According to SevenNet-0 (machine-learned potential), AlB2-type ScB2 (P6/mmm) has a formation energy per atom of -0.88 eV per atom. When it is measured, the formation enthalpy is -63.3 kcal/mol (298 K).